We ran transition-state theory on rev-vdW-DF2//r²SCAN+rVV10 (no better than guessing on published processes) on the initial uptake of MoOCl4 after the inhibitor butanal (100 Pa; a layer with a one-molecule gap in each cell wherever it stays) on bare TiN(100) versus amorphous Al2O3 with 7.2 OH per nm² (precursor at 10 Pa) (remark: this method missed its lab check on sticking probabilities; first steps on ideal surfaces, not a film's selectivity; one patch of a glass that a learned potential made; the slab has a lower form; this approach missed its lab check on selectivity; uptake on Al2O3 is rough; uptake on TiN(100) is rough) and found that its log10 of the uptake rate on TiN(100) over that on Al₂O₃ at 250 °C is 0.0.